Computed values

## Nb2W2O11 in R-3m
rVV10 results
remark: without LO-TO splitting
highest zone-center phonon frequency: 1005 cm-1

## tetragonal NaCd₂AlSe₄ in I4̄, at 2 GPa
PBEsol results
remark: without LO-TO splitting
highest zone-center phonon frequency: 365 cm-1

## trigonal ordered Ga₀.₆₂₅In₀.₃₇₅N in P3m1
MACE-MPA-0 (machine-learned potential) results
remark: without LO-TO splitting
highest zone-center phonon frequency: 669 cm-1

## CdHgZnS3 in Imm2
r²SCAN results
remark: without LO-TO splitting
highest zone-center phonon frequency: 298 cm-1